When a TaC (100) (Fm-3m)/BPO4 (100) (I-4) junction is calculated with r2SCAN+rVV10, the shortest interatomic distance across the interface is 2.42 Å and the dipole-induced potential shift at the interface is 0.32 eV.

When monolayer InSe on 1T-TaSe2 is calculated with r2SCAN+rVV10 with HSE06 band edges (remark: this method failed a lab check: a barrier's change between two contacts, against spectra), the Schottky barrier Φn is 0.76 eV and the Schottky barrier Φp is 1.652 eV.